Formula & Space group & Case & Method & Remark & Result \\
\hline
orthorhombic Ga$_2$Ni$_3$Ti$_3$B & Amm2 & -1% biaxial strain in the (001) plane & DFT (PBEsol) & - & density of states within about 0.2 eV of the Fermi level 0.716 states/eV per atom; energy relative to the unstrained cell 1.588 meV/atom; mean in-plane stress, positive in tension -2.076 GPa \\
trigonal Cu$_2$Al$_3$ & P$\bar{3}$m1 & - & BLYP & - & density of states within about 0.2 eV of the Fermi level 0.272 states/eV per atom \\
monoclinic HfTiGe$_2$Si$_2$ & C2 & - & DFT (PBEsol) & - & density of states within about 0.2 eV of the Fermi level 0.351 states/eV per atom \\
orthorhombic AlGa$_3$N$_3$Sb & Pmm2 & - & rSCAN & - & density of states within about 0.2 eV of the Fermi level 0.163 states/eV per atom \\
tetragonal AlCuCoW & P4mm & +1% uniaxial strain along [100] & r2SCAN meta-GGA & - & density of states within about 0.2 eV of the Fermi level 0.500 states/eV per atom; mean Fermi velocity 4.011 10⁵ m/s; energy relative to the unstrained cell 0.829 meV/atom; uniaxial stress, positive in tension 2.114 GPa \\
orthorhombic Fe$_2$Mn & Fmmm & +4.5% shear strain between [001] and [100] & DFT (PBE) & - & density of states within about 0.2 eV of the Fermi level 1.175 states/eV per atom; mean Fermi velocity 2.934 10⁵ m/s; spin polarisation near the Fermi level 49.20 %; largest spin moment on one atom 2.151 μB; energy relative to the unstrained cell 9.931 meV/atom; shear stress 6.235 GPa \\
cubic molybdenum monocarbide & - & - & AM05 & - & density of states within about 0.2 eV of the Fermi level 0.614 states/eV per atom; mean Fermi velocity 6.048 10⁵ m/s; shear modulus (Hill average) 173.6 GPa; Young's modulus (Hill average) 449.4 GPa; elastic constant C11 750.3 GPa; elastic constant C12 171.8 GPa \\
rhombohedral PtRh & R$\bar{3}$m & - & r2SCAN meta-GGA & - & density of states within about 0.2 eV of the Fermi level 1.643 states/eV per atom; mean Fermi velocity 4.398 10⁵ m/s \\
orthorhombic OsNbO$_4$ & Cmmm & - & DFT (PBE) & - & density of states within about 0.2 eV of the Fermi level 0.497 states/eV per atom; shear modulus (Hill average) 99.27 GPa; Young's modulus (Hill average) 263.0 GPa; Poisson's ratio (Hill average) 0.325; longitudinal speed of sound in a polycrystal 6.750 km/s; transverse speed of sound in a polycrystal 3.439 km/s \\
monoclinic MoTiS$_4$ & P2/m & - & PBE+D3(BJ) & - & density of states within about 0.2 eV of the Fermi level 0.540 states/eV per atom \\
hexagonal zinc telluride (ZnTe) & P6$_3$/mmc & - & r2SCAN meta-GGA & - & density of states within about 0.2 eV of the Fermi level 0.234 states/eV per atom; mean Fermi velocity 5.481 10⁵ m/s \\
trigonal MoWNb & P3m1 & -3% biaxial strain in the (0001) plane & DFT (PBE) & doubtful: the average over energy may be far from the value at the Fermi level itself, and can even change the other way & density of states within about 0.2 eV of the Fermi level 0.483 states/eV per atom \\